- Rh3Al [#139], Hg_Al center, 1/8 substitution: hybrid DFT (HSE06) density of states within about 0.4 eV of the Fermi level 0.456 states/eV per atom
- PdCo7Si2Ge2 [Pm], neutral Co vacancy (site 2 of 7), 24-atom cell: DFT (r2SCAN) density of states within about 0.4 eV of the Fermi level 0.611 states/eV per atom, spin polarisation near the Fermi level -38.53 %, net spin moment of the cell 10.76 μB, largest spin moment on one atom 1.434 μB
- Ba2NiO4 [I4/mmm], neutral O vacancy (next to 1 Ni), 35-atom cell: DFT (r2SCAN) density of states within about 0.4 eV of the Fermi level 0.504 states/eV per atom
- Ti2Rh [#139], Ag_Rh center, 1/9 substitution: r2SCAN+rVV10 density of states within about 0.4 eV of the Fermi level 0.586 states/eV per atom
- Sc3Ir3Ge2Si [#157], Pd_Ir center, 1/9 substitution: HSE03+SOC density of states within about 0.4 eV of the Fermi level 0.280 states/eV per atom
- Ta2W3TiC6 [#99], N_C center (next to 4 Ta and 2 W), 1/24 substitution: BEEF-vdW density of states within about 0.4 eV of the Fermi level 0.398 states/eV per atom
- Ca4Zn3Sn [R-3m]: hybrid DFT (HSE06) density of states within about 0.4 eV of the Fermi level 0.516 states/eV per atom
- ZrTa3Ga2 [#42], Hf_Ta center (next to 4 Ga, 8 Ta and 3 Zr), 1/18 substitution: DFT-PBEsol density of states within about 0.4 eV of the Fermi level 0.476 states/eV per atom
- CoPtNi2 [#123]: MS1 density of states within about 0.4 eV of the Fermi level 1.096 states/eV per atom, spin polarisation near the Fermi level -70.65 %, largest spin moment on one atom 2.056 μB
- ZrTiAu2In4 [#65]: DFT (r2SCAN) density of states within about 0.4 eV of the Fermi level 0.465 states/eV per atom, energy of mixing from TiAuIn2 and ZrAuIn2 in the P4/mmm structure 5.224 meV/atom
- ScHfAg4 [#123]: DFT (r2SCAN) density of states within about 0.4 eV of the Fermi level 0.385 states/eV per atom
- Mn5Si3-type Zr5Si3: DFT (r2SCAN) density of states within about 0.4 eV of the Fermi level 0.477 states/eV per atom
- Ba4SrInAl5 [#187], La_Ba center (14-fold site), 1/12 substitution: DFT-PBEsol density of states within about 0.4 eV of the Fermi level 0.658 states/eV per atom
- TaMoS3Se [#1], W_Mo center (next to 3 S and 3 Se), 1/4 substitution: hybrid DFT (HSE06) density of states within about 0.4 eV of the Fermi level 0.326 states/eV per atom
- Sc2RhGa3 [P63/mmc], Cd substituting for Ga, 1 in 18: DFT-PBEsol (remark: doubtful: the average over energy may be far from the value at the Fermi level itself, and can even change the other way) density of states within about 0.4 eV of the Fermi level 0.606 states/eV per atom
- V3Fe [#223], Zn_Fe center, 1/8 substitution: DFT (r2SCAN) density of states within about 0.4 eV of the Fermi level 0.792 states/eV per atom
- Pt2AuZn [#123]: r2SCAN+SOC density of states within about 0.4 eV of the Fermi level 0.411 states/eV per atom
- Ca2BiO4 [Fd-3m], neutral Bi vacancy, 56-atom cell: HSEsol density of states within about 0.4 eV of the Fermi level 0.177 states/eV per atom
- LiAgCu16 [#12]: r2SCAN+SOC density of states within about 0.4 eV of the Fermi level 0.286 states/eV per atom
- TiPt4S3Se7 [#156], Se_S^{×} center (site 3 of 3), 45-atom host supercell: DFT (r2SCAN) (remark: doubtful: the average over energy may be far from the value at the Fermi level itself, and can even change the other way) density of states within about 0.4 eV of the Fermi level 0.203 states/eV per atom
- Nb2GaC MAX phase, Pb_Nb center, 1/16 substitution: r2SCAN+SOC density of states within about 0.4 eV of the Fermi level 0.416 states/eV per atom
- CaLa3Ti4O12 [#6]: TASK density of states within about 0.4 eV of the Fermi level 0.398 states/eV per atom
- Cd3SnS4 [#123], V_Cd^{×} center (site 2 of 2), 32-atom host supercell: DFT (r2SCAN) density of states within about 0.4 eV of the Fermi level 0.162 states/eV per atom
- SrZnSi [#194], Ga_Si center, 1/8 substitution: DFT (r2SCAN) density of states within about 0.4 eV of the Fermi level 0.261 states/eV per atom
- Mo2VO6 [#136], v_Mo^{×} center, 36-atom host supercell: DFT-PBEsol (remark: doubtful: the cell isn't fully relaxed) density of states within about 0.4 eV of the Fermi level 0.406 states/eV per atom, spin polarisation near the Fermi level 15.17 %, net spin moment of the cell 2.093 μB, largest spin moment on one atom 0.849 μB
- Ti3ZnN [P63/mmc], neutral H interstitial, 30-atom cell: DFT (r2SCAN) density of states within about 0.4 eV of the Fermi level 0.414 states/eV per atom
- TiNbWN3 [#174], V_Nb^{×} center, 36-atom host supercell: MVS density of states within about 0.4 eV of the Fermi level 0.162 states/eV per atom
- Ni3AuC [#221], Ga_Au center, 1/8 substitution: hybrid DFT (HSE06) (remark: doubtful: the run may have ended in a false, metastable or unconverged electronic or spin state) density of states within about 0.4 eV of the Fermi level 0.292 states/eV per atom, spin polarisation near the Fermi level -4.61 %, net spin moment of the cell 9.868 μB, largest spin moment on one atom 0.418 μB
- Hf2RuZn [#123], V_Hf^{×} center, 32-atom host supercell: DFT (r2SCAN) density of states within about 0.4 eV of the Fermi level 0.437 states/eV per atom
- Ru2Al3 [#139]: DFT (LDA) density of states within about 0.4 eV of the Fermi level 0.330 states/eV per atom
- Pd18Tl2In25 [#12], small pair separation: hybrid DFT (HSE06) density of states within about 0.4 eV of the Fermi level 0.227 states/eV per atom
- TiTaSb [#139], V_Ti^{×} center, 30-atom host supercell: HISS density of states within about 0.4 eV of the Fermi level 0.436 states/eV per atom